First-principles data

Task: estimate the r2SCAN result for fcc Cu Σ11 (113)[11̄0] symmetric tilt grain boundary containing Y solute (Cu-site substitution at the site of greatest compression, GB area per solute 0.85 nm²) (remark: this method missed its lab check).
Answer: E_seg relative to a substitutional site in bulk Cu (negative if bound) 0.00 eV

Task: estimate the r2SCAN result for Hf at the coincidence interface of Cu(111) with Ta-terminated WC-type TaN(0001) (most stable interstitial site that displaces no host atom, one solute atom per 0.66 nm², matched at 4:3 surface cells, rotated by 30°, TaN strained by -0.6% and -0.6%) (remark: not checked against measurements; an idealized interface, with no sites tried inside the TaN).
Answer: E_seg relative to a substitutional site in bulk Cu (negative if bound) 1.22 eV

Q: What does r2SCAN give for Nb at the coincidence interface of Cu(111) with Ti-terminated TiN(111) (substituting for Cu 1.1 Å from the interface plane, one solute atom per 0.66 nm², matched at 4:3 surface cells, rotated by 30°, TiN strained by -2.4% and -2.4%) (remark: not checked against measurements; an idealized interface, with no sites tried inside the TiN)?
A: The E_seg relative to a substitutional site in bulk Cu (negative if bound) is -0.19 eV.

Task: estimate the PBEsol result for Ga at the metal/ceramic-type coincidence boundary joining Cu(111) to the Si-terminated (111) face of 3C-SiC (1 solute per 0.72 nm², 13:9 surface unit cell match, twist angle 13.9°, SiC strain -1.4% and -1.4%) (remark: not checked against measurements; an idealized interface, with no sites tried inside the SiC).
Answer: E_seg at the most favorable segregation site, relative to a substitutional site in bulk Cu (negative if bound) 0.00 eV